Calculated properties

the insertion AlF3(g) + SiCl2(g) → Al(SiCl2F)F2(g) was studied in r²SCAN-D4//ωB97X-D3(BJ), where its heat of reaction ΔH at 298 K equals -121.0 kJ mol⁻¹.
wurtzite Ga0.75Sc0.25N with Gd on 12.5% of the cation sites (stress-free, one quasi-random Ga30Sc12Gd6N48 cell, lowest unconstrained path found for polarization reversal in 48 formula units) was studied in DFT (LDA) (remark: not checked against measurements), where its barrier height for polarization switching equals 67.5 meV per formula unit.
Within RPBE//r²SCAN+rVV10, the reaction Ti* + 2 BBr3(g) → [2 B in Ti's place, with 2 Br adsorbed]* + TiBr4(g) at a top Ti atom (originally bonded to 5 O) on (110)-oriented rutile TiO2 with a bare surface (simulation cell with a 1.15 nm² cross-section parallel to the surface) (remark: not checked against measurements; sensitive to the slab's thickness) is found to have an energy of reaction for the conversion of -2.45 eV.
Within LAK + Boltzmann transport with a constant mean free path, Li (Im-3m) (at the r2SCAN equilibrium geometry) (remark: the same calculation in r2SCAN missed its lab check) is found to have a 295 K ordinary Hall coeff. (low field, − for electrons, + for holes) of -1.31 ×10⁻¹⁰ m³/C.
the splitting of the HF adsorbate into fluorine and hydrogen adatoms on the silicon-terminated (011) face of IrSi (unit-cell edges b < a < c) was studied in rev-vdW-DF2 (remark: not checked against measurements), where its surface reaction energy ΔE, each adsorbate in its own cell equals -1.66 eV.
the reaction [Ge(HO2)(OH)4]⁻ + H2O2 ⇌ [Ge(HO2)2(OH)3]⁻ + H2O in aqueous solution (ligand, in any protonation state: peroxide) was studied in r²SCAN-D4/SMD//B3LYP-D4 with 12 explicit outer waters (remark: not checked against measurements, and ωB97M-V/SMD's mean absolute error on binding constants is 1.8 log units), where its log_10 K (25 °C) equals 0.2.
Within HSE06 on r²SCAN geometries, an O atom (bonded to 2 In and 1 Ga; to 3 In and 1 Ga without the defect; 3.43 Å from the defect) at interstitial H (charge -1; as H on metal; nearest metals In at 1.9 Å, Zn at 1.9 Å, Zn at 2.4 Å, In at 2.5 Å and Ga at 3.2 Å) in amorphous In-Ga-Zn oxide (In:Ga:Zn = 5:1:6) (remark: such values missed their lab check; a learned potential made the glass; usually not the lowest form at this charge) is found to have an electric quadrupole coupling constant C_Q of the O-17 nucleus of -3.64 MHz.
B2 RuGa (Pm-3m) (monocrystalline, zero surface specularity, mean over crystallographic orientations) was studied in PBEsol + a Boltzmann size-effect model (remark: not checked against measurements; its bulk resistivity comes from a calculation that missed its lab check), where its electrical resistivity at T = 295 K for a square cross-section interconnect line with 5 nm width equals 22.3 μΩ-cm, its electrical resistivity at T = 295 K for a square cross-section interconnect line with 10 nm width equals 16.3 μΩ-cm, its electrical resistivity at T = 295 K for a square cross-section interconnect line with 20 nm width equals 13.4 μΩ-cm and its electrical resistivity at T = 295 K for a square cross-section interconnect line with 50 nm width equals 11.8 μΩ-cm.
Within r²SCAN+rVV10, a C atom (bonded to 3 H and C; one of 2 alike) of intact adsorbed tricarbonyl(2,3-dimethylbutadiene)ruthenium on bare RuAl(110) (coverage 1.00 per nm²) (remark: at best metastable, as a reacted form is lower) is found to have a d_min(C–H) of 1.09 Å, a length of the longest carbon–hydrogen bond of 1.10 Å, a length of the C–C bond of 1.50 Å and a vertical offset Δz from the highest non-H atom of the pre-adsorption surface of 4.8 Å.
Within ωB97M-V without VV10//ωB97X-D3(BJ), gaseous Ni(NH2)2 (name: diamidonickel) is found to have a μ of 0.00 D.
An O atom (neighbours Ga at 1.81 Å (which has 3 O), Ga at 1.86 Å (4 O), Zn at 2.03 Å (3 O); 2.88 Å from the defect) at an O vacancy (charge +1; the missing O was bonded to 3 Ga; nearest metals Ga at 1.6 Å, Ga at 1.7 Å, Ga at 2.6 Å, Ga at 3.3 Å and Ga at 3.4 Å) in amorphous ternary oxide containing gallium and zinc in a mole ratio of 5 to 1 was studied in HSE06 on r²SCAN geometries (remark: not checked against measurements; a learned potential made the glass; the structure isn't a minimum in HSE06; this form is never the stable one in HSE06), where its ¹⁷O isotropic hfcc equals -33.3 MHz, its ¹⁷O HFC tensor principal value of least magnitude equals -12.2 MHz, its principal value of A(¹⁷O) with the second-largest magnitude equals -13.1 MHz and its largest-magnitude ¹⁷O A-tensor principal component equals -74.7 MHz.
the reaction Si(CH3)2(OC(CH3)(CHC(CH3)(O)))* → Si(CH3)(OC(CH3)(CHC(CH3)(O)))* + CH3* on Co(0001) was studied in harmonic transition-state theory on optB88-vdW//rev-vdW-DF2 (remark: the same calculation in rev-vdW-DF2 missed its lab check on barriers), where its log10 of the forward rate coefficient in s⁻¹ at 200 °C equals 5.7, its log10 of the forward rate coefficient in s⁻¹ at 300 °C equals 6.9, its log10 of the forward rate coefficient in s⁻¹ at 400 °C equals 7.7 and its 300 °C reverse rate constant per site at unit coverages, log10(k/s⁻¹) equals 5.7.
a zero-bias MIM junction of FE Hf0.5Zr0.5O2(111) (Pca2_1) with Ru(0001) on both sides (6 cation planes thick, ordered alloy, hcp Ru strained to fit the film, abrupt single-domain model, polarization counted from cubic fluorite, polarized from bottom to top, with one O vacancy just under cation plane 6 from the bottom (by its place in the cubic fluorite), on a site that is threefold in the bulk, one per 45 Å², neutral cell, planes counted from the interface that the polarization points away from) was studied in r²SCAN+rVV10 (remark: not checked against measurements), where its avg. cation Bader charge, cation plane no. 1 equals 2.56 e, its avg. cation Bader charge, cation plane no. 2 equals 2.67 e, its avg. cation Bader charge, cation plane no. 3 equals 2.67 e, its avg. cation Bader charge, cation plane no. 4 equals 2.67 e, its avg. cation Bader charge, cation plane no. 5 equals 2.65 e and its avg. cation Bader charge, cation plane no. 6 equals 2.40 e.
Within HISS, a regular O atom near the interface of amorphous SiO2 on β-Ga2O3(-201) (5.8 Å into the amorphous SiO2 from interface 2, total charge +1, reaction: among the atoms of O-H, a step that breaks O-H and forms O-H) (remark: one path at one site in one model; a more direct path may be much lower; not checked against measurements) is found to have an E_a,fwd of 1.71 eV and an activation energy of the reverse reaction of 1.41 eV.
CF2 adsorption on clean Ia-3 In2O3(111) (molecular adsorbate, areal density 0.56 nm⁻²) was studied in r²SCAN+rVV10 (remark: not checked against measurements; electrons probably enter the slab's conduction band, so it's sensitive to the cell and method; a lower structure may have been missed; a bond of the surface opens), where its adsorption energy, defined as E(adsorbate/surface) − E(surface) − E(free adsorbate) equals -3.12 eV.
Within DFT (r2SCAN), the 11 non-hydroxyl O atoms (those within 4 Å of the defect) at interstitial H (charge +1; as a hydroxyl; nearest metals Ga at 2.3 Å, Ga at 2.4 Å, Zn at 2.6 Å, Zn at 2.6 Å and Ga at 2.9 Å) in a-InGaZnO4 (remark: not checked against measurements; a learned potential made the glass; without the cell's charged background, about 0.2 eV higher per unit of positive charge) is found to have a site-averaged initial-state O 1s CLBE shift relative to the same sites without the defect of 0.10 eV.